Simulation summary

the aqueous-phase reaction Si(SiH3)(SnH3)(OH)-SiH3 + HF2⁻ (Si–Si cleavage, SiGeSn cluster model) (3 added explicit waters, c(etchant) = 1 mol/L, along the associative path) was studied in r2SCAN-D4/SMD//B3LYP-D4 (remark: this method missed its lab check), where its free energy of activation ΔG_act (25 °C, max. rise from reactants or any prior minimum) equals 70.3 kJ/mol and its base-10 logarithm of the per-bond Eyring rate in s⁻¹ at 25 °C and an etchant concentration of 1 mol L⁻¹ equals 0.5.
PtF4 adsorbed on Pt(111) was studied in optB88-vdW//rev-vdW-DF2 (remark: the same calculation in rev-vdW-DF2 missed its lab check on binding energies), where its Gibbs free energy change on adsorption (harmonic) at 200 °C and 10 Pa equals -1.57 eV, its Gibbs free energy change on adsorption (harmonic) at 300 °C and 10 Pa equals -1.31 eV and its Gibbs free energy change on adsorption (harmonic) at 400 °C and 10 Pa equals -1.05 eV.
Within DFT-PBEsol, the band of the symmetric Ge-H stretch of GeH2 bonded to two Ge (one mode per cell) at the reacting site after the step Ge2H6(g) → Ge2H5* + H* (at the two atoms of one dimer (bare Si and bare Ge)) on otherwise H-passivated Si(001)-(2×1) surface (2.4 nm² per periodic cell) (remark: the product may have lower forms) is found to have an average length of the stretching bonds of 1.540 Å.
interstitial oxygen near the interface between amorphous Al2O3 and the underlying amorphous InGaZn4O7 (position 6.7 Å into a-InGaZn4O7 from interface 1, 2 O nearest neighbours at charge +2, 1 Ga + 1 In + 2 Zn nearest neighbours at charge -2) was studied in TASK (remark: one site in one model; shallow levels aren't counted), where its preferred charge state for a Fermi level at the valence band top of amorphous InGaZn4O7 equals 1 e and its stable charge q with the Fermi energy at the amorphous InGaZn4O7 conduction-band edge equals -2 e.